DFT results

MACE-MPA-0 (machine-learned potential) predicts that MgCu2SiO4 [P-3m1] has a frequency of the lowest Γ-point optical mode (negative values denote imaginary frequencies) of 77.87 1/cm.

DFT (PBEsol) gives CdAlInO4 [R3m] (constrained to the InAlZnO4 lattice) a frequency of the lowest Γ-point optical mode (negative values denote imaginary frequencies) of 54.05 1/cm, an ε∞ (isotropic average) of 4.281 and a long-wavelength index of refraction (isotropic average) of 2.069.